{"formula": "CsMgP3Zn3", "sg": "Pmm2", "xc": "r2SCAN", "magnitude of the Mg quadrupole coupling constant [MHz]": 7.06, "Mg NQR frequency ν_NQR (highest line) [MHz]": 2.02}
{"formula": "FO18Ru6Sr4", "sg": "I23", "xc": "r2SCAN", "magnitude of the Ru quadrupole coupling constant [MHz]": 48.1, "Ru NQR frequency ν_NQR (highest line) [MHz]": 14.4, "V_zz(F) [×10²¹ V/m²]": 0.00}
{"formula": "Cu2O7Sr2Y2", "sg": "Ima2", "xc": "r²SCAN+U", "magnitude of the Cu quadrupole coupling constant [MHz]": 54.6, "Cu NQR frequency ν_NQR (highest line) [MHz]": 27.3}
{"formula": "Cu2PdZn", "sg": "P4/mmm", "xc": "r2SCAN", "magnitude of the Cu quadrupole coupling constant [MHz]": 18.9, "Cu NQR frequency ν_NQR (highest line) [MHz]": 10.1, "V_zz(Zn) [×10²¹ V/m²]": 2.67, "EFG asymmetry parameter η at the Zn site": 0.00, "magnitude of the Zn quadrupole coupling constant [MHz]": 7.89, "Zn NQR frequency ν_NQR (highest line) [MHz]": 2.37}